First-principles data

When elpasolite Rb2NaAlF6 in Fm-3m is calculated with r2SCAN, the calculated band gap is 8.20 eV.